According to DFT-r2SCAN, PbSn2Se2Te (space group P3m1) has a hole effective mass (harmonic mean over directions) of 0.129 m₀.